First-principles data

At the PBEsol level, the polar Pca2₁ phase of HfO2 with 12.5 cat.% Ce ((111) film, equibiaxial strain -2%, one SQS realization (Hf28Ce4O64), lowest unconstrained path found for polarization switching in 32 f.u.) (remark: not checked against measurements; the saddle is unconfirmed) shows a switching barrier of 25.8 meV per formula unit. At the r2SCAN ΔSCF on r2SCAN+rVV10 geometries level, a C atom (bonded to H, 2 C and Hf; one of 5 alike) of intact adsorbed HfCp(NMe2)3 on clean (111) surface of palladium (adsorption density 0.95 nm⁻²) (remark: not checked against measurements; the hole is probably overscreened in this small cell; a charge-transfer final state, so the main line may lie higher) shows a core-level C 1s binding-energy shift (relative to C bonded to H, 2 C and Hf in gaseous HfCp(NMe2)3, after adding the adsorbate-free surface's work function) of 0.47 eV and a final-state (screening) part of the C 1s shift (relative to C bonded to H, 2 C and Hf in gaseous HfCp(NMe2)3, after adding the adsorbate-free surface's work function) of -1.61 eV.